First-principles data

tetragonal Ga₄AsSb₃ (space group P-4m2), neutral Sb monovacancy (site 1 of 2), 32-atom cell, from the pure elements by PET-OMat-S (machine-learned potential) → formation energy 2.55 eV
B4N3P (space group Amm2), neutral P vacancy, 64-atom cell, from the pure elements by r²SCAN+rVV10 → formation energy 1.12 eV
Ca2YGa6, (10-10) film, about 13 Å thick ({11-20} on the underlying hexagonal axes), with Sc for the outermost Ca by DFT-PBEsol → workfunction 4.51 eV
Ruddlesden-Popper barium orthostannate (space group I4/mmm), Ca on the Sn site, 1 in 5 by DFT-r2SCAN → total spin moment per cell 2 Bohr magnetons, maximum spin magnetic moment on a single atom 0.408 Bohr magnetons
monoclinic LiCdInSe₃ (space group Cm), P on the Se site (next to 1 Cd, 2 In and 1 Li), 1 in 18 by r²SCAN+D3(BJ) → energy of substitution 2.38 eV
monoclinic ZrNbSn₂S₈ (space group Pm), Ga on the Sn site (site 2 of 2), 1 in 8 by rev-vdW-DF2 (remark: doubtful: it includes the strain energy of another functional's geometry) → energy of substitution -0.58 eV
Ni6SnSe2 (space group I4mm) by SOGGA → density of states within about 0.2 eV of the Fermi energy 0.645 states/eV per atom
orthorhombic Pb₄SnS₃Se₂ (space group Imm2), neutral antisite Pb on the Se sublattice (next to 6 Pb), 30-atom cell, from the pure elements by AM05 (remark: doubtful: it includes the strain energy of another functional's geometry) → formation energy 2.90 eV